Compound  Space group  System  Method  Remark  Ionization potential [eV]  experimental value
Li2HOI  Pnma  (001) surface, 6.6 Å film  r2SCAN  -  6.3  -
(11-20)-oriented rhombohedral CaCdF4 surface  R-3m  3.8 Å thick film  PBEsol  -  7.5  -
(110)-oriented thortveitite-type magnesium pyroarsenate surface  C2/m  15.3 Å thick film  HSE06@PBE  doubtful: the cells may differ in a second way, such as a distortion that only some of them made, so their differences needn't come from the stated change  9.0  -
hexagonal GaInSe2  P63mc  nanosheet, 4 monolayers  LDA  doubtful  5.2  -
(100)-oriented monoclinic zirconium titanate surface  C2/m  10.1 Å thick film  r2SCAN  -  6.2  -
(11-20)-oriented rhombohedral Br4CaSr surface  R-3m  7.8 Å thick film  PBE  -  5.7  -
(11-20)-oriented trigonal SeSn3Te2 surface  P-3m1  8.7 Å thick film  PBEsol  -  4.5  -
(100)-oriented orthorhombic AlBN2 surface  Pmn21  7.1 Å thick film  PBE  -  5.3  -
(010)-oriented orthorhombic niobium pentoxide surface  Pmmn  19.5 Å thick film  r2SCAN  -  6.1  Nb2O5 (phase not stated): ionisation energy 7.79 eV
WSSe  P-3m1  sheet, 3 layers  r2SCAN  doubtful  5.3  -
ZnWO4  P2/c  (001) surface, 4.9 Å film  PBEsol  -  7.9  -
CsLaNF  R3m  (11-20) surface, 5.8 Å film  RPBE  -  1.3  -
K2S  Fm-3m  (111) surface, 4.2 Å film  TPSS  -  3.1  -
rhombohedral GaInSSe  R3m  nanosheet, 2 monolayers  LDA  doubtful  5.4  -
(11-20)-oriented rhombohedral Al4GaP5 surface  R3m  7.7 Å thick film  r2SCAN  -  6.0  -
beta-Cu2HgI4  I-42m  (101) surface, 16.7 Å film  PBE  -  5.3  -
ZnF2  -  (001) film, about 8 Å thick  LDA  -  7.9  -
orthorhombic MoSe4W  Pmma  nanosheet, thickness 1 layer  rVV10  -  5.3  -
(100)-oriented orthorhombic Al2SSe surface  Pmn21  9.4 Å thick film  LDA  -  5.4  -
(110)-oriented vacancy-ordered double perovskite cesium hexabromoplatinate surface  -  3.8 Å thick film  r2SCAN  -  6.5  -
(0001)-oriented rhombohedral Ag3AuS2 surface  R32  11.0 Å thick film  LAK  -  5.8  -
(001)-oriented trirutile cobalt tantalate surface  -  18.0 Å thick film  r2SCAN  -  6.0  -
(100)-oriented tetragonal AgTe2Y surface  P-421m  17.3 Å thick film  PBE  -  5.2  -
mercuric sulfate  -  gold-for-mercury substitution in a sheet, on 1 of 4 sublattice sites  HSE06@PBE  -  8.1  -